{"compound": "Pt(111)/wz-Al0.67Sc0.33N(0001)/Pt(111) heterostructure under short-circuit conditions", "system": "10 cation planes thick, ordered alloy with zigzag chains of the rarer cation, fcc Pt strained to fit the film, abrupt single-domain model", "method": "TASK on r2SCAN+rVV10 geometries", "remark": "not checked against measurements", "out-of-plane electric field in the film (negative if it opposes the polarization) [MV/cm]": 1.5}
{"compound": "short-circuited Mo(110)/Hf0.5Zr0.5O2(001)/Mo(110) capacitor with a polar Pca2_1 film", "system": "8 cation planes thick, ordered alloy, bcc Mo strained to fit the film, abrupt single-domain model, polarization counted from cubic fluorite, with 1 O removed for each outermost cation at its top interface, polarized toward the top interface", "method": "RPBE on r2SCAN+rVV10 geometries", "remark": "not checked against measurements", "out-of-plane electric field in the film (negative if it opposes the polarization) [MV/cm]": -5.2}
{"compound": "short-circuited W(110)/Hf0.5Zr0.5O2(001)/W(110) capacitor with a polar Pca2_1 film", "system": "8 cation planes thick, ordered alloy, bcc W strained to fit the film, abrupt single-domain model, polarization counted from cubic fluorite, with 1/2 F added for each outermost cation at its top interface, polarized toward the top interface", "method": "PBEsol on r2SCAN+rVV10 geometries", "remark": "not checked against measurements", "out-of-plane electric field in the film (negative if it opposes the polarization) [MV/cm]": 1.3}
{"compound": "shorted BaTiO3 FeCAP (P4mm phase, (001) orientation) with RuO2-terminated SrRuO3(001) on both sides", "system": "17 cation planes thick, ending in BaO, cubic perovskite SrRuO3 strained to fit the film, abrupt single-domain model", "method": "r2SCAN+rVV10", "remark": "not checked against measurements; sensitive to spin", "out-of-plane electric field in the film (negative if it opposes the polarization) [MV/cm]": -2.4}
{"compound": "ferroelectric t-PbTiO3(001) (P4mm) between (001)-oriented platinum plates with no voltage across them", "system": "17 cation planes thick, ending in PbO, fcc Pt strained to fit the film, single domain, with Ba in place of all the outermost cations at its top interface, polarized away from the top interface", "method": "TASK on r2SCAN+rVV10 geometries", "remark": "not checked against measurements; an interface reacted", "out-of-plane electric field in the film (negative if it opposes the polarization) [MV/cm]": -2.2}
{"compound": "short-circuited Ru(0001)/Hf0.5Zr0.5O2(111)/Ru(0001) capacitor with a polar Pca2_1 film", "system": "6 cation planes thick, ordered alloy, hcp Ru strained to fit the film, abrupt single-domain model, polarization counted from cubic fluorite, with Al in place of all the outermost cations and 1/2 O removed for each outermost cation at its top interface, polarized toward the top interface", "method": "r2SCAN+rVV10", "remark": "not checked against measurements", "out-of-plane electric field in the film (negative if it opposes the polarization) [MV/cm]": 0.1}